Computed values

| Compound | Symmetry | Method | Remark | Alloy formation enthalpy from the C2/m parent compounds Sb2AsTe2 and Sb2AsSe2 [meV per atom] |
|---|---|---|---|---|
| Sb4As2Te3Se | Cm | DFT (LDA) | doubtful: it includes the strain energy of another functional's geometry | 7.939 |